Computed values

compound  case  theory  remark  infrared band strength per cell for out-of-plane polarisation [km/mol]
SiO2(101) (α-cristobalite, 4.9 single silanols/nm²)  band of the Si-O stretch of O bonded to Hf and Si (one mode per cell) at the reacting site after the step Hf-O-H* + InMe3 → Hf-O-InMe2* + CH4 (earlier: HfCl4 binds at O-H and loses Cl as HCl, then H2O replaces the grafted group's Cl with OH, releasing HCl (three times)), cell covering 1.6 square nanometres  rev-vdW-DF2  not checked against measurements; the product may have lower forms  220